DFT results

At the HSE06 level, substitutional N on the O site near the interface of SiO₂ on the polar faces of GaN (interface 1 between GaN (Ga face, (0001)) and amorphous SiO₂, 5.8 Å into the SiO₂, 2 Si nearest neighbours) (remark: one site in one model; this method missed its lab check) shows an isotropic N-14 hyperfine coupling of the atom with the most spin (charge state +1) of 29.7 MHz.
According to HSE06, a Ga vacancy near the interface of Si₃N₄ on the polar faces of Al₀.₂₅Ga₀.₇₅N (interface 1 (Si₃N₄ against metal-polar (0001) Al₀.₂₅Ga₀.₇₅N), 3.2 Å into Al₀.₂₅Ga₀.₇₅N, bonded to 4 N) (remark: one site in one model; this method missed its lab check) has an isotropic N-14 hyperfine coupling of the atom with the most spin (charge state -1) of 16.8 MHz.
At the HSE06 level, an O vacancy with added NH near the a-HfO₂/a-SiO₂ interface (5.5 Å deep in a-SiO₂, measured from interface 1) (remark: one site in one model; this method missed its lab check) shows an isotropic N-14 hyperfine coupling of the atom with the most spin (charge state +1) of 35.6 MHz.